First-principles data

Formula, Space group, Case, Functional, Mean density of states in a window of roughly ±0.2 eV centred on EF [states/eV per atom]
Al1 V1(110), P4/mmm, 7.6 Å film, DFT (PBEsol), 0.793